Q: What does MACE-MPA-0+D3(BJ) (machine-learned potential) give for Sb4S3Se3 [#26] (+3.6% uniaxial strain parallel to [001])?
A: The volume is 26.1 Å³ per atom.